Within r²SCAN, a (101)-oriented CaTe2 surface (space group Pnnm, No. 58) is found to have a surface energy of 0.3 J/m².

Within r²SCAN, the (201) surface of PtAs2 (space group Pa-3) (remark: may be polar) is found to have a surface energy of 1.5 J/m².

a (10-1)-oriented HgGaAlGeP4 surface (space group P21, No. 4) was studied in r²SCAN, where its surface energy equals 0.6 J/m².

a (100)-oriented YZrPd6 surface (space group Fm-3m, No. 225) was studied in r²SCAN, where its surface energy equals 1.9 J/m².

a (100)-oriented Ti3SnO8 surface (space group P2/m, No. 10) was studied in r²SCAN, where its surface energy equals 0.6 J/m².

a (0001)-oriented YInSe2 surface (space group R-3m, No. 166) was studied in r2SCAN+rVV10 (remark: may be polar), where its surface energy equals 0.7 J/m².

Within r²SCAN, the (10-11) surface of CaSe (space group P63/mmc) is found to have a surface energy of 0.7 J/m².

Within r2SCAN+rVV10, the (11-28) surface of WSe2 (space group P-6m2) is found to have a surface energy of 1.1 J/m².